Calculated properties

compound  space group  theory  average volume per atom [Å3/atom]
Nb12Sn3Sb  Pmmm  r2SCAN  18.6